Task: estimate the r²SCAN result for WO2 (tungsten dioxide) (Fm-3m, #225) ((001) biaxial strain, ε∥ = +1%, ε⊥ = 0).
Answer: ρ0λ within the basal plane 5.679 10⁻¹⁶ Ω m², bulk resistivity × MFP, c direction 5.184 10⁻¹⁶ Ω m², elastic strain energy 4.083 meV/atom and avg. in-plane stress (+ = tension) 6.296 GPa

Q: What does SOGGA11 give for TaPt2Ni (I4/mmm, #139)?
A: The ρ0λ within the basal plane is 15.54 10⁻¹⁶ Ω m² and the bulk resistivity × MFP, c direction is 11.15 10⁻¹⁶ Ω m².

Q: What does PBEsol give for LaSc2S3 (P-3m1, #164)?
A: The ρ0λ within the basal plane is 12.27 10⁻¹⁶ Ω m², the bulk resistivity × MFP, c direction is 11.09 10⁻¹⁶ Ω m², the νH is 0.273, the longitudinal sound velocity vl (polycrystalline) is 6.065 km/s, the transverse wave speed cT in a polycrystalline solid is 3.391 km/s and the Debye characteristic temperature from elastic data is 418.9 K.

Task: estimate the r²SCAN result for Nb2VMo (P4/mmm, #123).
Answer: ρ0λ within the basal plane 5.003 10⁻¹⁶ Ω m² and bulk resistivity × MFP, c direction 5.115 10⁻¹⁶ Ω m²

Task: estimate the PBEsol result for LaYSiSe (R3m, #160) (in the unit cell of LaYGeSe).
Answer: ρ0λ within the basal plane 44.13 10⁻¹⁶ Ω m² and bulk resistivity × MFP, c direction 85.38 10⁻¹⁶ Ω m²

Q: What does r²SCAN give for Zr2ZnGe (P4/mmm, #123)?
A: The ρ0λ within the basal plane is 8.201 10⁻¹⁶ Ω m² and the bulk resistivity × MFP, c direction is 23.98 10⁻¹⁶ Ω m².

Q: What does r²SCAN give for Ag2NiSn (P4/mmm)?
A: The ρ0λ within the basal plane is 8.684 10⁻¹⁶ Ω m² and the bulk resistivity × MFP, c direction is 9.863 10⁻¹⁶ Ω m².

Q: What does r²SCAN give for BaPdCuSi (R3m)?
A: The ρ0λ within the basal plane is 11.05 10⁻¹⁶ Ω m² and the bulk resistivity × MFP, c direction is 150.5 10⁻¹⁶ Ω m².

Task: estimate the PBEsol result for La2NiCuC (P4/mmm, #123) (in the unit cell of La2NiZnC).
Answer: ρ0λ within the basal plane 17.51 10⁻¹⁶ Ω m² and bulk resistivity × MFP, c direction 6.848 10⁻¹⁶ Ω m²

Q: What does PBEsol give for MoGa2Al (I4/mmm, #139)?
A: The ρ0λ within the basal plane is 12.10 10⁻¹⁶ Ω m² and the bulk resistivity × MFP, c direction is 7.821 10⁻¹⁶ Ω m².

Q: What does r²SCAN give for Sr3In (P4/mmm, #123)?
A: The ρ0λ within the basal plane is 23.43 10⁻¹⁶ Ω m² and the bulk resistivity × MFP, c direction is 16.02 10⁻¹⁶ Ω m².

Q: What does r2SCAN+D3(BJ)-ATM give for AgCuGa2 (I4/mmm, #139)?
A: The ρ0λ within the basal plane is 6.894 10⁻¹⁶ Ω m² and the bulk resistivity × MFP, c direction is 8.577 10⁻¹⁶ Ω m².

Q: What does r²SCAN give for AgZr2Sn (I4/mmm, #139)?
A: The ρ0λ within the basal plane is 10.60 10⁻¹⁶ Ω m².

Task: estimate the PBEsol result for MgY2ScN (P4/mmm, #123).
Answer: ρ0λ within the basal plane 17.72 10⁻¹⁶ Ω m², bulk resistivity × MFP, c direction 24.11 10⁻¹⁶ Ω m², νH 0.216, longitudinal sound velocity vl (polycrystalline) 6.181 km/s, transverse wave speed cT in a polycrystalline solid 3.720 km/s and Debye characteristic temperature from elastic data 444.6 K

Task: estimate the r²SCAN result for BaPtAl2 (R-3m, #166).
Answer: ρ0λ within the basal plane 10.28 10⁻¹⁶ Ω m² and bulk resistivity × MFP, c direction 34.31 10⁻¹⁶ Ω m²

Q: What does r²SCAN give for YVN2 (R-3m, #166) (in the unit cell of YTaN2)?
A: The ρ0λ within the basal plane is 12.89 10⁻¹⁶ Ω m² and the bulk resistivity × MFP, c direction is 21.97 10⁻¹⁶ Ω m².